Computed values

- monoclinic ZnHg4CdSe3Te3 (Cm, monoclinic): AM05 (remark: doubtful: it includes the strain energy of another functional's geometry) energy of mixing from Cd5ZnSe3Te3 and Hg5ZnSe3Te3 in the Cm structure -4.039 meV/atom